| Compound | Symmetry | Method | Result |
|---|---|---|---|
| Cr2Co3Ir3 | Amm2 | r²SCAN | magnetic polarization J 0.16 T; spin polarization at the Fermi level -19 % |
| Eu3SbO7 | Cmcm, #63 | r²SCAN | enthalpy of formation -2.77 eV per atom |
| NaYPd6O8 | Pm-3, #200 | r²SCAN | electron occupation of the 4d subshell per yttrium atom 1.2; band center ε_4d − EF of occupied Y states -4.85 eV; electron occupation of the 4d subshell per palladium atom 8.6; band center ε_4d − EF of occupied Pd states -3.10 eV; electron occupation of the 2p subshell per oxygen atom 4.9; band center ε_2p − EF of occupied O states -4.94 eV |
| Ir2CuZn | C2/m, #12 | r²SCAN | bulk modulus B 247 GPa |